r²SCAN ΔSCF on r²SCAN+rVV10 geometries predicts that a surface Zr atom (bonded to 6 O and H; 0.9 Å below the adsorbate-free surface's top heavy atom) beside intact adsorbed SiH3(NiPr2) on bare monoclinic ZrO2(-111) (coverage 0.75 per nm²) (remark: its lab check passed, but had no case like this; less sure for a transition metal in a compound) has a Zr 3d5/2 CLS relative to the substrate component of -0.40 eV, an initial-state contribution to the substrate-referenced zirconium 3d5/2 binding-energy shift of -0.43 eV and a final-state (screening) contribution to the Zr 3d5/2 binding energy shift from the substrate line of 0.03 eV.